First-principles data

| formula | symmetry | case | theory | remark | result |
|---|---|---|---|---|---|
| Rb4NaVWO4F8 | Cm | - | r2SCAN+rVV10 | - | elastic shear modulus 22 GPa; modulus of elasticity 56 GPa |
| Cu2B2O3I2 | C2 | - | r²SCAN | - | computed band gap Eg 2.22 eV |
| (0001)-oriented Sr3BeO4 surface | R-3c | a different cut | r²SCAN | may be polar | γ_surf 1.20 J m-2 |
| Li3LaAs2 | Pmn21 | - | r²SCAN | - | ΔEf -1.10 eV/atom |
| (11-20)-oriented Li3Ta8Ir8Ga3Sn5 surface | R3m | - | r²SCAN | - | γ_surf 2.30 J m-2 |
| (51-2)-oriented NaSc3O5 surface | C2/m | - | r2SCAN+rVV10 | - | γ_surf 1.03 J m-2 |
| Hg3Zn3Se4S2 | C2 | - | r2SCAN+rVV10 | - | magnetization M 0.00 μ_B/atom |
| AsON | I212121 | - | r2SCAN+rVV10 | - | magnetization M 0.00 μ_B/atom |
| (021)-oriented LiCd2AlSiP4 surface | C2 | - | r²SCAN | - | γ_surf 0.75 J m-2 |
| AlF3 | R-3 | - | r²SCAN | - | elastic shear modulus 25 GPa; modulus of elasticity 61 GPa |
| Nd2Te5 | Cmcm | - | r2SCAN+rVV10 | - | energy barrier for interlayer sliding 3.80 meV Å⁻²; interlayer sliding barrier (at the harder gap if there are two) 3.80 meV Å⁻² |
| SrCuF4 | Pnma | - | r2SCAN+rVV10 | - | elastic shear modulus 22 GPa; modulus of elasticity 59 GPa |